When Ag in an interstitial position in β-Si₃N₄ in P6₃/m (charge -2, spin 1/2, about Cs symmetry, nucleus: Si with 4 N at 1.67 to 1.74 Å, 5.55 Å from the atom with the most spin) is calculated with DD-PBE0 on HSE06 geometries (remark: this charge is never the stable one), the atomic spin population (Voronoi partitioning) is 0.003 electrons.

When Hg replacing Sn in rutile SnO₂ in P4₂/mnm (charge 0, spin 1, about D2h symmetry, nucleus: Sn with 6 O at 2.05 to 2.07 Å, 3.75 Å from the atom with the most spin, mean of 4 alike) is calculated with DD-PBE0 on HSE06 geometries, the atomic spin population (Voronoi partitioning) is 0.000 electrons.

When a Be substitutional in diamond cubic Si (charge -1, spin 1/2, about Cs symmetry, nucleus: Si with 1 Be at 2.21 Å and 3 Si at 2.35 to 2.38 Å, 3.64 Å from the atom with the most spin, mean of 2 alike) is calculated with PBEsol on HSE06 geometries (remark: probably depends on the cell's size), the atomic spin population (Voronoi partitioning) is 0.023 electrons.

When Rh replacing Hf in ordered Hf₀.₅Zr₀.₅O₂ in Pc (polar orthorhombic phase, Hf and Zr in alternate (001) planes, charge +1, spin 1, about C1 symmetry, nucleus: Zr with 7 O at 2.06 to 2.28 Å, 3.64 Å from the atom with the most spin) is calculated with DD-PBE0 on HSE06 geometries, the atomic spin population (Voronoi partitioning) is 0.005 electrons.

We ran r2SCAN on HSE06 geometries on a Be substitutional paired with an O substitutional in cubic C in Fd3̄m (charge +1, spin 1/2, about Cs symmetry, nucleus: C with 3 C at 1.50 to 1.51 Å and 1 Be at 1.75 Å, with the most spin) and found that its atomic spin population (Voronoi partitioning) is 0.259 electrons.

We ran PBEsol on HSE06 geometries on B replacing Al paired with C replacing N in wurtzite AlN (charge +2, spin 1/2, about Cs symmetry, nucleus: Al with 4 N at 1.88 to 1.93 Å, 4.97 Å from the atom with the most spin, mean of 2 alike) and found that its atomic spin population (Voronoi partitioning) is 0.003 electrons.

When Si on Ga's site next to a vacancy of P in zinc-blende GaP in F-43m (charge -1, spin 1/2, about C1 symmetry, nucleus: Ga with 3 P at 2.39 to 2.41 Å, with the most spin) is calculated with r2SCAN on HSE06 geometries (remark: a lower, rearranged state exists), the atomic spin population (Voronoi partitioning) is 0.386 electrons.

When Lu replacing Hf paired with Ti replacing Hf in monoclinic HfO₂ in P2₁/c (charge +2, spin 3/2, about C1 symmetry, nucleus: Hf with 7 O at 2.03 to 2.29 Å, 2.29 Å from the atom with the most spin) is calculated with r2SCAN on HSE06 geometries, the atomic spin population (Voronoi partitioning) is -0.021 electrons.

We ran HSE06 on F on O's site next to a vacancy of O in hexagonal La2O3 in P-3m1 (charge -2, spin 3/2, on the O site with 6 La at a mean 2.73 Å and the O site with 4 La at a mean 2.39 Å, about Cs symmetry, nucleus: La with 6 O at 2.41 to 2.86 Å, 3.69 Å from the atom with the most spin) (remark: the ground state is unsure) and found that its atomic spin population (Voronoi partitioning) is 0.194 electrons, its net p-electron spin within the atom's projector augmented-wave sphere is 0.008 electrons, its integrated d spin density inside the atomic PAW sphere is 0.075 electrons and its f component of the site's PAW-sphere spin magnetisation is 0.011 electrons.

We ran DD-PBE0 on HSE06 geometries on interstitial Fe in diamond-cubic Ge in Fd-3m (at the measured lattice, charge +1, spin 3/2, about C3v symmetry, nucleus: Ge with 4 Ge at 2.44 to 2.45 Å, 4.75 Å from the atom with the most spin, mean of 3 alike) and found that its atomic spin population (Voronoi partitioning) is 0.008 electrons.

When Al on Si's site next to interstitial Li in α-quartz SiO2 in P3221 (charge +1, spin 1/2, about C1 symmetry, nucleus: Si with 4 O at 1.59 to 1.69 Å, 1.69 Å from the atom with the most spin) is calculated with r2SCAN on HSE06 geometries (remark: HSE06, which gave the structure, may spread the hole too far), the atomic spin population (Voronoi partitioning) is -0.015 electrons.

When Nb on Zr's site next to Y on Zr's site in monoclinic ZrO2 in P21/c (charge -1, spin 1/2, about C1 symmetry, nucleus: Y with 7 O at 2.18 to 2.37 Å, part of the defect, 3.33 Å from the atom with the most spin) is calculated with PBEsol on HSE06 geometries, the atomic spin population (Voronoi partitioning) is 0.001 electrons.

We ran PBEsol on HSE06 geometries on Al replacing Ga paired with Fe replacing Ga in β-Ga₂O₃ in C2/m (charge 0, spin 5/2, on the Ga site with 6 O at a mean 2.00 Å and the Ga site with 6 O at a mean 2.00 Å, about C1 symmetry, nucleus: Fe with 6 O at 1.96 to 2.14 Å, part of the defect and with the most spin) and found that its atomic spin population (Voronoi partitioning) is 4.057 electrons.

We ran HSE06 on Cl replacing C paired with F in an interstitial position in 4H-SiC (4H polytype, charge -1, spin 1/2, on the hexagonal site of C, about C1 symmetry, nucleus: Si with 3 C at 1.83 to 1.84 Å, 1 Cl at 2.53 Å and 2 Si at 2.64 Å, with the most spin) and found that its atomic spin population (Voronoi partitioning) is 0.317 electrons, its s contribution to the site's PAW-sphere spin magnetisation is 0.012 electrons, its net p-electron spin within the atom's projector augmented-wave sphere is 0.139 electrons and its integrated d spin density inside the atomic PAW sphere is 0.011 electrons.

When Al replacing Y paired with Al replacing Y in cubic Y₂O₃ in Ia3̄ (charge -1, spin 1/2, on the Y site with 6 O at a mean 2.28 Å and the Y site with 6 O at a mean 2.28 Å, about C1 symmetry, nucleus: Y with 6 O at 2.27 to 2.35 Å, 3.8 Å from the atom with the most spin) is calculated with PBEsol on HSE06 geometries, the atomic spin population (Voronoi partitioning) is 0.092 electrons.

When Fe replacing Ga paired with a N interstitial in hexagonal GaN (charge +1, spin 5/2, about C1 symmetry, nucleus: Fe with 5 N at 1.90 to 2.03 Å, part of the defect and with the most spin) is calculated with HSE06 (remark: a state with opposed spins is lower; not HSE06's ground state), the atomic spin population (Voronoi partitioning) is 3.751 electrons, the s contribution to the site's PAW-sphere spin magnetisation is 0.020 electrons, the net p-electron spin within the atom's projector augmented-wave sphere is 0.074 electrons and the integrated d spin density inside the atomic PAW sphere is 3.581 electrons.

When Al replacing Si paired with a Si antisite on the Hf site in tetragonal HfSiO₄ in I4₁/amd (charge 0, spin 1/2, about C1 symmetry, nucleus: Si with 6 O at 1.78 to 1.93 Å and 1 Si at 2.62 Å, part of the defect, 1.78 Å from the atom with the most spin) is calculated with HSE06 (remark: a lower, rearranged state exists), the atomic spin population (Voronoi partitioning) is -0.008 electrons, the s contribution to the site's PAW-sphere spin magnetisation is -0.002 electrons, the net p-electron spin within the atom's projector augmented-wave sphere is -0.005 electrons and the integrated d spin density inside the atomic PAW sphere is -0.001 electrons.

We ran DD-PBE0 on HSE06 geometries on Si replacing As paired with a vacancy on the As sublattice in ZB GaAs (charge -1, spin 1/2, about C1 symmetry, nucleus: Ga with 3 As at 2.50 to 2.62 Å and 1 Ga at 2.90 Å, 3.58 Å from the atom with the most spin) (remark: this charge is never the stable one) and found that its atomic spin population (Voronoi partitioning) is 0.043 electrons.

We ran DD-PBE0 on HSE06 geometries on La on Al's site next to La on Al's site in alpha-Al2O3 in R-3c (charge +1, spin 1/2, about C1 symmetry, nucleus: La with 10 O at 2.11 to 3.05 Å, part of the defect, 2.64 Å from the atom with the most spin) and found that its atomic spin population (Voronoi partitioning) is -0.005 electrons.

We ran DD-PBE0 on HSE06 geometries on vanadium replacing Ge in rutile GeO₂ (charge -1, spin 1, about D2h symmetry, nucleus: V with 6 O at 1.97 Å, part of the defect and with the most spin) and found that its atomic spin population (Voronoi partitioning) is 1.819 electrons.

We ran DD-PBE0 on HSE06 geometries on Co replacing Ti in tetragonal SrTiO₃ in I4/mcm (charge -1, spin 2, about C1 symmetry, nucleus: Co with 6 O at 1.85 to 2.03 Å, part of the defect and with the most spin) (remark: the ground state is unsure; some of the distortion may be the host's own) and found that its atomic spin population (Voronoi partitioning) is 3.119 electrons.